crystal & space group & theory & result \\
\hline
As$_4$Ni$_4$V$_3$ & Pm & r2SCAN & ⟨q$_{Bader}$⟩(V) 1.15 e; ⟨q$_{Bader}$⟩(Ni) -0.13 e; ⟨q$_{Bader}$⟩(As) -0.73 e \\
WRh3Ga2 & P4/mmm & r2SCAN & tungsten 5d occupation number per atom 4.8; mean energy of the filled tungsten 5d states measured from the Fermi level -3.16 eV; rhodium 4d occupation number per atom 8.3; mean energy of the filled rhodium 4d states measured from the Fermi level -3.29 eV; gallium 4s occupation number per atom 1.0; mean energy of the filled gallium 4s states measured from the Fermi level -8.20 eV \\